HSE06 predicts that a pair made of a substitutional N dopant and a substitutional Au dopant in diamond cubic silicon (Fd-3m) (charge 0, spin 1, about C3v symmetry, nucleus: Si with 4 Si at 2.34 to 2.36 Å, 3.82 Å from the atom with the most spin, mean of 3 alike) (remark: the ground state is unsure; the isotropic part lacks core polarization) has a ²⁹Si a_iso of 3.39 MHz and a b(²⁹Si) (A∥ = a + 2b) of 0.37 MHz.